First-principles data

r2SCAN on r2SCAN+rVV10 geometries gives the reaction In-O + H2O → In-OH + H-O of one molecule with one In-O bond in In2O3 with an amorphous structure (for a single typical 2.23 Å bond, target In 6-fold coordinated by O, leaving O 4-fold by In at 101°, 103° and 114° to the bond) (remark: not checked against measurements; a learned potential made the glass; other bonds change too; the search is unsure in glasses with a metal; includes a lasting rearrangement of the glass) an initial-state energy (molecule next to the bond) referenced to the free gas and the bare glass of 0.18 eV.